First-principles data

formula; symmetry; method; result
V3B4; #71; r2SCAN; "modulus of elasticity in shear 249 GPa; Young's modulus of elasticity 582 GPa"
Tl6W2TeO18; #4; r2SCAN+rVV10; "theoretical density 9.38 g/cc; energy above the convex hull of competing phases 38 meV atom⁻¹; E_coh per atom 4.46 eV/atom"